Computed values

Compound, Symmetry, System, Theory, Remark, Result
wurtzite-structure GaN containing 16.7 at.% magnesium and 16.7 at.% germanium relative to total cations, -, "zero external stress, random alloy modelled by one Ga32Mg8Ge8N48 SQS", r2SCAN+rVV10, not checked against measurements, a lattice parameter 3.197 Å; cell length c 5.183 Å
amorphous HfO2 with 6.7 OH per nm², -, "reaction O-H* + HfI4 → O-HfI3* + HI at a full inhibitor layer of trimethoxy(propyl)silane (bound by Si(nPr)(OMe)3 + H* → SiC5H13O2* + CH4O; 2.5 per nm²), 1.19 nm² cell", ωB97M-V//r2SCAN+rVV10, not checked against measurements; one patch of a glass that a learned potential made; the separated products may be too high, "ΔE, separated reactants → separated products -0.95 eV"
"Sb-doped Si (Fd-3m, 7.7×10²⁰ cm⁻³, 1.56 at.% substitutional Sb)", -, "neutral dopants on a regular lattice, r2SCAN cell of the dopant-free crystal, SOC off", DFT-r2SCAN, not checked against measurements, "EF − EC (rigid-band approximation, undoped host at the same electron concentration) 0.237 eV; density of states at the Fermi energy for a rigid-band model of the pristine host with equal electron density 6e+21 per eV per cm³"
gas-phase reaction CH3NHCHCH2 → CH3NCHCH2 + H, -, -, ωB97M(2)//PBE0-D3(BJ), not checked against measurements, molar reaction enthalpy at 298 K 361.5 kJ/mol
gaseous Zr(vinyl)(OMe)3, -, name: trimethoxo(vinyl)zirconium, ωB97X-D3(BJ), -, zero-point energy EZP 4.514 eV
h-BN, "P63/mmc, No. 194", "antisite N on the B sublattice, at the measured lattice, charge 0, atom: B with 3 N at 1.44 to 1.45 Å, 2.5 Å from the defect", DFT-r2SCAN, -, ground-state q_Bader(B) 2.21 e; change in B Bader charge relative to the perfect crystal -0.01 e
amorphous GaZnO_x (Ga/Zn = 1/2), -, "Zn atom (neighbours O at 1.90, 1.95, 2.11 and 2.36 Å; H at 1.62 Å; nearest metal Zn at 2.83 Å; 1.62 Å from the defect) at interstitial H (charge 0; as H on metal; nearest metals Zn at 1.6 Å, Zn at 1.7 Å, Ga at 2.6 Å, Zn at 2.7 Å and Zn at 2.9 Å)", DFT-r2SCAN, a learned potential made the glass; the structure isn't a minimum in HSE06; the isotropic part lacks core polarization; this form is never the stable one in HSE06, contact hyperfine coupling to the Zn-67 nucleus 27.6 MHz; ⁶⁷Zn HFC tensor principal value of least magnitude 15.7 MHz; intermediate-magnitude principal value of the ⁶⁷Zn hyperfine tensor 27.7 MHz; largest-magnitude ⁶⁷Zn A-tensor principal component 39.4 MHz
the gas-phase dissociative ionization e⁻ + MoCl3I → MoCl3 + I⁺ + 2 e⁻, -, -, ωB97M-V//ωB97X-D3(BJ), "not checked against measurements; includes a large, rough spin-orbit shift", thermodynamic threshold energy at 0 K 12.24 eV
aqueous cleavage of the P-O bond of [PH(O)2-OPH(O)2]²⁻ by water, -, "neat H₂O, associative path, 3 added explicit H₂O", DLPNO-CCSD(T)/CBS//B3LYP-D4 plus ωB97M-V/SMD solvation, "this method missed its lab check; in ωB97M-V/SMD it lies below a neighboring minimum, so is no barrier from that side; continuum solvation is poor at so high a charge", G(TS2) − G(separated reactants) for the P–O bond-breaking step at 25 °C 100.1 kJ/mol
formation of MoH2Br4 from MoBr4 and H2 by gas-phase oxidative addition, -, -, CCSD(T)//ωB97X-D3(BJ), the same calculation in ωB97M-V missed its lab check on transition metals' reaction enthalpies, ΔH of reaction at 298 K 126.4 kJ/mol
the gas-phase dissociative electron attachment e⁻ + Ru(PH3) → Ru⁻ + PH3, -, -, CCSD(T)//ωB97X-D3(BJ), "not checked against measurements; a species has a lower, rearranged form; an atom's spin-orbit lowering may be too small", thermodynamic threshold energy at 0 K 0.12 eV
"clean, distorted cubic TaN(100) surface", -, "C atom (in C3H5O2; bonded to 2 H and 2 C) of reacted EtCOOH (split into C3H5O2 (on Ta) and H (on Ta)), 0.65 nm⁻² coverage", r2SCAN on r2SCAN+rVV10 geometries, "the thin slab distorts; the surface is metastable, as it has a lower form; other products may be lower; the hole is probably overscreened in this small cell", q_Bader(C) with the core hole (hole charge included) -1.06 e; gain in QTAIM electron population of the adsorbate due to the core hole (exaggerates the charge transfer) 0.51